formula & symmetry & case & functional & remark & result \\
\hline
(010)-oriented orthorhombic MnNiGe surface & - & slab thickness = 7.3 Å & HSE06 & - & magnetic moment per atom 1.45 μB per atom \\
Co1 Mn1 Pt6 & P4/mmm, No. 123 & substitutional Ga impurity at the Co site (Ga(Co)), 1 in every 4 substituted & PBEsol & not the ground state & density of states within about 0.4 eV of the Fermi energy 1.040 states/eV per atom; spin polarization ratio near the Fermi energy -15.64 %; maximum atom-resolved spin moment 3.744 Bohr magnetons \\
TaMo3 & P4/mmm & - & BEEF-vdW & - & density of states within about 0.4 eV of the Fermi energy 0.556 states/eV per atom \\
Au2 In4 Mg3 & C2/m, No. 12 & - & MACE-MPA-0 (machine-learned potential) & doubtful: it relaxed to a cell whose proportions differ from the given one's by over 8% & θ_D from the mean sound velocity 128.8 K \\
dilithium peroxide & C2/m, No. 12 & substitutional Mg impurity at the Li site (Mg(Li)), 12.5% Mg-doped & MS2 & - & total magnetization of the cell 1 Bohr magnetons; maximum atom-resolved spin moment 0.441 Bohr magnetons \\
Al5 Co1 Cu2 Rh2 & Amm2, No. 38 & - & r2SCAN & doubtful & incompressibility 169 GPa \\
(100)-oriented Br2 Cl4 Cs2 Sn1 surface & I4/mmm, No. 139 & slab thickness = 15.0 Å & PBEsol & - & electron affinity (EA) 4.80 eV \\
Ca3 Mg1 O4 & Pmmm, No. 47 & substitutional F impurity at the O site (F(O)) (site 2 of 3), 1 in every 16 substituted & PBEsol & doubtful: the moment doesn't fit the electron count, so bands are partly filled on this k-mesh & total magnetization of the cell 0.551 Bohr magnetons; maximum atom-resolved spin moment 0.030 Bohr magnetons \\